Simulation summary

With rev-vdW-DF2, we obtain for CoCu2Al6 (I4/mmm) (P = 3 GPa) a density of states N(E) averaged over approximately E_F ± 0.2 eV of 0.401 states/eV per atom.
Calculations on Li3La (Fm-3m) with SCAN yield a density of states N(E) averaged over approximately E_F ± 0.2 eV of 1.081 states/eV per atom and a Fermi velocity averaged over the Fermi surface of 2.359 10⁵ m/s.
With PBEsol, we obtain for LiNi3Cu3Sn (Amm2) (-2.4% biaxial strain in the (100) plane, other dimensions held) a density of states N(E) averaged over approximately E_F ± 0.2 eV of 0.446 states/eV per atom, an elastic strain energy of 16.14 meV atom⁻¹ and an avg. in-plane stress (+ = tension) of -9.395 GPa.
With PET-OMAD-S (machine-learned potential), we obtain for HfZr (Cmmm) (at 3 GPa) a cell volume per atom of 21.0 Å³/atom.
With PBE, we obtain for Ga3AlP2As2 (Cm) a cell volume per atom of 22.6 Å³/atom.
With PBE, we obtain for GaNbO4 (gallium niobate) (Cmmm) a theoretical energy band gap of 1.61 eV.
With r2SCAN, we obtain for SrAl2PbO6 (P4/mmm) (at 2 GPa) a density of states N(E) averaged over approximately E_F ± 0.2 eV of 0.482 states/eV per atom.
Calculations on TiSiO4 (titanium orthosilicate) (I41md) with MACE-MPA-0 (machine-learned potential) yield a Voigt–Reuss–Hill shear modulus of 140.8 GPa, a VRH-averaged elastic modulus E of 354.3 GPa, an elastic constant C11 of 465.9 GPa, an elastic constant C12 of 33.41 GPa, an elastic constant C13 of 173.9 GPa and an elastic constant C33 of 565.5 GPa.